DFT results

* dissociation of gas-phase RuOI⁺ into RuI⁺ and O: ωB97M-V//ωB97X-D3(BJ) (remark: not checked against measurements; a ground state's spin is unsure; spin-contaminated) fragmentation energy at 0 K 3.46 eV
* GaCl on hydroxylated α-cristobalite SiO₂(101) with 4.9 Q3 silanols per nm², coverage 0.61 per nm², intact: r²SCAN+rVV10 slab deformation energy 0.32 eV, adsorbate deformation energy 0.09 eV, interaction energy between the deformed adsorbate and the deformed surface -1.11 eV, non-local van der Waals contribution to the adsorption energy -0.16 eV, zero-point vibrational energy difference upon adsorption 0.02 eV, highest-frequency harmonic mode of the adsorbate 273 1/cm
* Al(CH₃)₃F* on Ru(0001): optB88-vdW//rev-vdW-DF2 (remark: the same calculation in rev-vdW-DF2 missed its lab check; a bond is so stretched that an adsorbate may be little more than its pieces; a pose with a barely broken bond is lower; some starts fell apart, so it may be short-lived) ΔEf [Al(s), CH₄(g), HF(g), H₂(g) reference] -1.78 eV
* a-InGaZnO₄ obtained at a quenching rate of 270 K ps⁻¹, Zn atom (bonded to 4 O and 1 H; to 4 O without the defect; 1.84 Å from the defect) at an O vacancy holding one H (charge +1; as H on metal; the missing O was bonded to 1 In, 1 Ga and 2 Zn; nearest metals Ga at 1.9 Å, Zn at 2.0 Å, In at 2.1 Å, Zn at 2.6 Å and Ga at 3.5 Å): DFT-r2SCAN (remark: not checked against measurements; a learned potential made the glass; without the cell's charged background, about 0.2 eV higher per unit of positive charge; with the core hole its sign may differ) initial-state chemical shift of the Zn 1s binding energy from its mean in the defect-free film 0.16 eV, initial-state zinc 1s core-electron binding energy minus that of the same atom without the defect 0.27 eV
* amorphous TiO2, reaction Ti-O + HF → Ti-F + H-O of one molecule with one Ti-O bond, at one 1.79 Å bond picked for a low product, with the attacked Ti bonded to 5 O, and the leaving O to 2 Ti at an angle of 138° to the bond: r²SCAN+rVV10 (remark: a learned potential made the glass) calculated HOMO–LUMO gap at Γ of the initial molecule-free cell 3.00 eV, calculated zone-centre energy gap of the cell before the neighbouring molecule reacts 3.04 eV
* 4H-SiC(0001̄), otherwise H-terminated, reaction C2H4(g) → C2H4* (addition to dangling bonds; one C atom bonds to each site) at two neighbouring top atoms (bare C and bare C), 0.98 nm² cell: transition-state theory on HSE06-D3(BJ)//r²SCAN+rVV10 (remark: r2SCAN+rVV10 missed its lab check on barriers; a spin crossing wasn't calculated; its electronic state is in doubt) log10 of the reaction rate per free site in s⁻¹ from the gas at 1 Torr and 1100 °C 3.0, log10 of the reaction rate per free site in s⁻¹ from the gas at 1 Torr and 1350 °C 3.0, log10 of the reaction rate per free site in s⁻¹ from the gas at 1 Torr and 1600 °C 3.0
* hydrogen-passivated Si(100)-2×1 surface with a single H on every dimer atom, O atom (in CO2; bonded to C, and to Si of the surface) of reacted CO2 (inserted into a surface Si-Si bond), coverage 0.85 per nm²: PBEsol ΔSCF on r²SCAN+rVV10 geometries (remark: other products may be lower) BE(O 1s) relative to E_vac of the surface prior to adsorption (single-line experimental calibration) 536.83 eV
* an extra Cu atom in amorphous As2Se3, mean over cells' lowest sites: DFT-r2SCAN (remark: not checked against measurements; a learned potential made the glass; the guest binds to a flaw of the glass in some cells) E(1+/1-) - E_VBM 0.66 eV